At the rev-vdW-DF2 level, a sheet of CdPbO2 (space group P4mm) (1 layer) shows a formation energy of -0.94 eV per atom.

According to PBE, a nanosheet of Ge2Sc2S5 (space group P-3m1) (1 monolayer) (remark: doubtful: it includes the strain energy of another functional's geometry) has a formation energy of -1.13 eV per atom.

At the LDA level, VSnS4 (space group C2/m) (remark: doubtful: it includes the strain energy of another functional's geometry) shows a formation energy of -0.65 eV per atom.

According to LDA, W5S4Se2Te4 (space group Cm) (remark: doubtful: it includes the strain energy of another functional's geometry) has a formation energy of -0.55 eV per atom.

According to r2SCAN, MgZnSSe (space group P3m1) has a formation energy of -1.21 eV per atom.

At the vdW-DF-C09 level, zinc-blende GaAs (space group F-43m) shows a formation energy of -0.32 eV per atom. In the lab, it shows a formation enthalpy of -0.369 eV/atom (298 K).

At the AM05 level, Cd2Hg5Te7 (space group R3m) (remark: doubtful: it includes the strain energy of another functional's geometry) shows a formation energy of -0.25 eV per atom.

According to PET-OMat-S (machine-learned potential), ordered W0.75Mo0.25 (space group Cmmm) has a formation energy of 0.00 eV per atom.

According to PET-OMat-S (machine-learned potential), Mo6CoIr (space group Pm-3) has a formation energy of -0.03 eV per atom.

At the LAK level, TiMo2NiGe8 (space group Pm) (remark: doubtful: it includes the strain energy of another functional's geometry) shows a formation energy of 0.00 eV per atom.

According to optB88-vdW, ordered Hf0.5Ti0.5Si (space group Pmc21) (remark: doubtful: it includes the strain energy of another functional's geometry) has a formation energy of -0.69 eV per atom.

At the MACE-MPA-0+D3(BJ) (machine-learned potential) level, IGZO (InGaZnO4) (space group Imma) shows a formation energy of -1.83 eV per atom.